Computed values

compound	case	theory	remark	barrier to permeation (highest point of the easiest path through the glass, relative to the free gas) [eV]	barrier to diffusion (highest point of the easiest path through the glass, relative to the lowest site) [eV]
glassy GeO2	one NH3 molecule, at one supercell's bottleneck, with a closest H–O contact of 2.24 Å and its centre 2.81 Å from the nearest atom of the empty host	PBE0-D3(BJ) on r²SCAN+rVV10 geometries	not checked against measurements; a learned potential made the glass; one of the path's saddles is unconfirmed, so the barrier may be too low; a lower path may be missing	-0.26	1.10